Computed values

| Crystal | Space group | Functional | Result |
|---|---|---|---|
| Cu₆NbVTe₈ | P4̄2m | r²SCAN+rVV10 | electron occupation of the 5s subshell per tellurium atom 1.8; centre of gravity of the occupied Te 5s states with respect to the top of the valence band -11.46 eV; electron occupation of the 5p subshell per tellurium atom 4.5; centre of gravity of the occupied Te 5p states with respect to the top of the valence band -3.04 eV |
| EuB₄O₇ (europium(II) tetraborate) | Pmn2₁ | r2SCAN | electron occupation of the 2p subshell per oxygen atom 4.1; centre of gravity of the occupied O 2p states with respect to the top of the valence band -7.49 eV |
| CuScSnS₄ | Imma | r2SCAN | electron occupation of the 3d subshell per copper atom 9.7; centre of gravity of the occupied Cu 3d states with respect to the top of the valence band -1.53 eV; electron occupation of the 3d subshell per scandium atom 1.6; electron occupation of the 5s subshell per tin atom 1.2; centre of gravity of the occupied Sn 5s states with respect to the top of the valence band -8.41 eV; electron occupation of the 5p subshell per tin atom 1.9 |
| La₂Cu₇Zn₂Al | P2/m | r2SCAN | electron occupation of the 3d subshell per zinc atom 10; barycentre of the filled part of the Zn 3d band referenced to the Fermi energy -7.42 eV; electron occupation of the 3p subshell per aluminum atom 2.8; barycentre of the filled part of the Al 3p band referenced to the Fermi energy -3.03 eV |